Calculated properties

bare monoclinic HfO2(-111), band of the umbrella of CH3 bonded to Si (2 modes per cell) at the reacting site after the step SiMe2(NMe2)2 → SiMe2(NMe2)* + NMe2*, 1.3 nm² cell by DFT-PBEsol (remark: such values missed their lab check in r2SCAN+rVV10; the product may have lower forms) -> harmonic wavenumber (intensity-weighted mean) 1221 cm-1
hexagonal La2O3 [P-3m1], Zr on La's site next to interstitial O, charge +1, at a 6-fold site of O, C1 symmetry, local vibrational mode: the only one found about its light atoms, mainly a stretch of O-O by RPBE at r2SCAN's lattice (remark: its lab check passed, but had no case like this) -> harmonic wavenumber 870 cm-1
SiO2(101) (α-cristobalite, 4.9 single silanols/nm²), gain peak (mostly the rock of CH3 bonded to N; the higher in wavenumber of 2 such) in the infrared difference spectrum (after less before, reacting groups only, field normal to the surface, 20 cm-1 line width) of the step O-SiMe3* + Sn(NMe2)4 → O-Sn(NMe2)3* + SiMe3(NMe2) (earlier: SiMe3(NMe2) binds at O-H and loses NMe2 as HNMe2), 1.6 nm² cell by r2SCAN+rVV10 (remark: such values missed their lab check in r2SCAN+rVV10; the product may have lower forms) -> harmonic wavenumber 1145 cm-1
zinc-blende GaP [F-43m], nitrogen–hydrogen complex (N_P–H_i), charge 0, C3v symmetry, local vibrational mode: the 2nd highest of 4, a bend or wag of H across its bond to N, 2-fold degenerate by DFT-r2SCAN -> harmonic wavenumber 962 cm-1, harmonic wavenumber (64-site cell, one k-point) 957 cm-1, harmonic wavenumber (D in place of the defect's H) 703 cm-1, harmonic wavenumber (¹⁵N in place of ¹⁴N at the defect's N) 960 cm-1
a-InGaZnO4 with 6.9 surface OH sites per nm², band of the O-H stretch of weakly hydrogen-bonded OH bonded to Ga (one mode per cell) at the reacting site before the step O-H* + O-SiH2(NHtBu)* → (O)2SiH2* + tBuNH2 (earlier: SiH2(NHtBu)2 binds at O-H and loses NHtBu as tBuNH2), 1.2 nm² cell by DFT-PBEsol (remark: such values missed their lab check in r2SCAN+rVV10; one small patch, and a learned potential made the glass) -> harmonic wavenumber 3683 cm-1
ordered Hf0.5Zr0.5O2 [Pc], gallium–nitrogen complex (Ga_Hf–N_O), polar orthorhombic phase, Hf and Zr in alternate (001) planes, charge +3, at a 3-fold site of O, C1 symmetry, local vibrational mode: the highest of 2 found about its light atoms by DFT-r2SCAN (remark: its lab check passed, but had no case like this; further local modes may be missing) -> harmonic wavenumber 1227 cm-1, harmonic wavenumber (¹⁵N in place of ¹⁴N at the defect's N) 1204 cm-1, harmonic wavenumber (¹⁸O in place of ¹⁶O at an O 1.31 Å from the defect's N) 1203 cm-1
pristine Rh(111) slab, band of the Zn-C stretch of CH2 bonded to C and Zn (one mode per cell) at the reacting site after the step ZnEt2 → ZnEt* + Et*, 1.0 nm² cell by rev-vdW-DF2 (remark: such values missed their lab check in r2SCAN+rVV10; the product may have lower forms) -> harmonic wavenumber 491 cm-1
(0001)-oriented SiC (4H polytype) with one hydrogen atom bonded to each uppermost silicon atom, band of the symmetric C-H stretch of CH3 bonded to N (6 modes per cell) at the reacting site after the step Si-H* + Hf(NMe2)4 → Si-Hf(NMe2)3* + HNMe2, 1.0 nm² cell by DFT-PBEsol (remark: the product may have lower forms) -> harmonic wavenumber (intensity-weighted mean) 2870 cm-1
bare W(110), band of the symmetric C-H stretch of CH2 bonded to C and S (one mode per cell) at the reacting site after the step EtSH → SEt* + H* (EtSH dissociates at a bond to H), 1.1 nm² cell by r2SCAN+rVV10 (remark: such values missed their lab check in r2SCAN+rVV10; the product may have lower forms) -> harmonic wavenumber 3041 cm-1, anharmonic wavenumber (Morse estimate) 2911 cm-1, harmonic wavenumber with D in place of H 2209 cm-1
pristine Ru(0001) slab, band of the skeletal bend at C bonded to Ni, O and Ru (mixed with the skeletal bend at Ni bonded to three C and three Ru; the lower in wavenumber of 2 such; one mode per cell) at the reacting site after the step Ni(CO)4 → Ni(CO)3* + CO*, 1.0 nm² cell by r2SCAN+rVV10 (remark: such values missed their lab check in r2SCAN+rVV10; the product may have lower forms) -> harmonic wavenumber 306 cm-1
bare Mo(110), band of the Ti-Cl stretch of Cl bonded to Mo and Ti (one mode per cell) at the reacting site after the step TiCl2* → TiCl* + Cl* (earlier: TiCl4 dissociates at its bond to Cl, then the fragment gives Cl to the face), 1.1 nm² cell by r2SCAN+rVV10 (remark: such values missed their lab check in r2SCAN+rVV10; the product may have lower forms) -> harmonic wavenumber 335 cm-1
bixbyite Y2O3, nitrogen–vacancy complex (N_O–Vac_Y), charge +1, C1 symmetry, local vibrational mode: the highest of 3 found about its light atoms by PBEsol at r2SCAN's lattice (remark: its lab check passed, but had no case like this; the defect has a further local mode, which wasn't calculated) -> harmonic wavenumber 1052 cm-1
wurtzite GaN [P63mc], Na on Ga's site, charge +1, C3v symmetry, local vibrational mode: the highest of 3, 2-fold degenerate, in a phonon gap by PBEsol at r2SCAN's lattice (remark: its lab check passed, but had no case like this; the ground state's spin is unsure) -> harmonic wavenumber 464 cm-1
Ir(111) with 0.25 ML of O in fcc hollows, (2×2), band of the bend of CH bonded to two C, Ir and Pt (mixed with the rock of CH2 bonded to C and Ir; the 4th highest in wavenumber of 4 such; 2 modes per cell) at the reacting site after the step Pt(MeCp)Me3 → C9H15Pt* + H* (Pt(MeCp)Me3 dissociates at a C-H bond of the ring's methyl), 1.0 nm² cell by r2SCAN+rVV10 (remark: such values missed their lab check in r2SCAN+rVV10; the product may have lower forms) -> harmonic wavenumber (intensity-weighted mean) 783 cm-1, harmonic wavenumber with D in place of H 602 cm-1
(0001) face of beta-Si3N4 carrying 6.0 OH sites and 6.0 NH sites per nm², band of the rock of CH3 bonded to Si (mixed with the torsion of OH bonded to Si; the 3rd highest in wavenumber of 3 such; 3 modes per cell) at the reacting site after the step O-H* + SiMe3(NMe2) → O-SiMe3* + HNMe2, 1.5 nm² cell by rev-vdW-DF2 (remark: such values missed their lab check in r2SCAN+rVV10; the product may have lower forms; less sure, as it couples to atoms that were held) -> harmonic wavenumber (intensity-weighted mean) 664 cm-1
saturated AlN(10-10) with one Al–NH2 bond per topmost Al and one N–H bond per topmost N, band of the antisymmetric Al-N stretch of NH bonded to three Al (one mode per cell) at the reacting site after the step N-H* + HfCl4 → N-HfCl3* + HCl, 0.9 nm² cell by HSE06-D3(BJ) (remark: the product may have lower forms; less sure, as it couples to atoms that were held) -> harmonic wavenumber 706 cm-1